Computed values

thiospinel CoNi₂S₄ (-1.2% (001) biaxial strain) was studied in r2SCAN, where its volume equals 14.3 Å³/atom.
PtNi4 in C2/m (no spin) was studied in PBEsol, where its volume equals 11.4 Å³/atom.
Within revTPSS, GaB₃P₄ in P-43m is found to have a volume of 13.6 Å³/atom.
Within rev-vdW-DF2, CdSnO₂ in P4mm (at a pressure of 1 GPa) is found to have a volume of 16.8 Å³/atom.
Within rVV10, Sn₄Ge₄Se₇Te in Pm is found to have a volume of 27.7 Å³/atom.
Within r2SCAN, MoCu5 in Cm is found to have a volume of 12.4 Å³/atom.
Zr₂SiGe in Pmmm was studied in PET-MAD-S 1.6 (machine-learned potential), where its volume equals 18.7 Å³/atom.
VCrRu₂N₄ in P3m1 was studied in SevenNet-l3i5 (machine-learned potential) (remark: doubtful: it relaxed to a cell whose proportions differ from the given one's by over 8%), where its volume equals 10.3 Å³/atom.